orthorhombic InZr<sub>4</sub>Mg (space group Cmmm) was studied in r2SCAN meta-GGA, where its mean Bader basin volume V<sub>Bader</sub> of Mg equals 7.3 Å³, its mean Bader basin volume V<sub>Bader</sub> of Zr equals 23.3 Å³ and its mean Bader basin volume V<sub>Bader</sub> of In equals 35.5 Å³.
rhombohedral WCa<sub>2</sub>SrO<sub>6</sub> (space group R3) was studied in r2SCAN meta-GGA, where its mean Bader basin volume V<sub>Bader</sub> of Sr equals 16.7 Å³, its mean Bader basin volume V<sub>Bader</sub> of Ca equals 12.3 Å³, its mean Bader basin volume V<sub>Bader</sub> of W equals 8.8 Å³ and its mean Bader basin volume V<sub>Bader</sub> of O equals 15.4 Å³.
rhombohedral MoV<sub>4</sub> (space group R-3m) was studied in r2SCAN meta-GGA, where its mean Bader basin volume V<sub>Bader</sub> of V equals 12.3 Å³ and its mean Bader basin volume V<sub>Bader</sub> of Mo equals 19.4 Å³.
Y3Co7Al2 (space group R-3m) was studied in r2SCAN meta-GGA, where its mean Bader basin volume V<sub>Bader</sub> of Y equals 14.7 Å³, its mean Bader basin volume V<sub>Bader</sub> of Co equals 17.2 Å³ and its mean Bader basin volume V<sub>Bader</sub> of Al equals 8.8 Å³.
Within r2SCAN meta-GGA, CuAg2Au (space group P4/nmm) is found to have a mean Bader basin volume V<sub>Bader</sub> of Cu of 11.6 Å³, a mean Bader basin volume V<sub>Bader</sub> of Ag of 16.3 Å³ and a mean Bader basin volume V<sub>Bader</sub> of Au of 19.5 Å³.
CaY2Te3 (space group Immm) was studied in r²SCAN+rVV10, where its mean Bader basin volume V<sub>Bader</sub> of Ca equals 14.3 Å³, its mean Bader basin volume V<sub>Bader</sub> of Y equals 17.5 Å³ and its mean Bader basin volume V<sub>Bader</sub> of Te equals 42.8 Å³.
Within r2SCAN meta-GGA, tetragonal Sn<sub>2</sub>Ni<sub>2</sub>Th (space group P4/nmm) is found to have a mean Bader basin volume V<sub>Bader</sub> of Th of 23.5 Å³, a mean Bader basin volume V<sub>Bader</sub> of Ni of 15.9 Å³ and a mean Bader basin volume V<sub>Bader</sub> of Sn of 21.5 Å³.
Within r2SCAN meta-GGA, monoclinic Sn<sub>3</sub>BrF<sub>5</sub> (space group P2<sub>1</sub>/c) is found to have a mean Bader basin volume V<sub>Bader</sub> of Sn of 22.1 Å³, a mean Bader basin volume V<sub>Bader</sub> of Br of 36.8 Å³ and a mean Bader basin volume V<sub>Bader</sub> of F of 14.5 Å³.